DFT results

DFT-r2SCAN gives an O atom (bonded to 3 In at 2.05 to 2.11 Å) in amorphous In-Ga-Zn oxide (In:Ga:Zn = 4:2:3) (defect-free, quenched sample 2) (remark: such values missed their lab check; a learned potential made the glass) a ¹⁷O quadrupolar coupling constant C_Q of 5.77 MHz and an asymmetry parameter of the nuclear quadrupole interaction of 0.35.
DFT-HSE06 gives a substitutional F atom (F_Ge) in alpha-Ge (remark: an unsure finite-size correction; not converged with the cell's size; spin-orbit coupling matters here, and is left out; a charge may not be stable; this method missed its lab check) a transition level ε(1−/0) measured from the VBM of 0.39 eV, a transition level ε(1−/0) measured down from the CBM of 0.37 eV, a transition level ε(2−/1−) measured from the VBM of 0.51 eV, a transition level ε(2−/1−) measured down from the CBM of 0.25 eV, a transition level ε(3−/2−) measured from the VBM of 0.65 eV and a transition level ε(3−/2−) measured down from the CBM of 0.11 eV.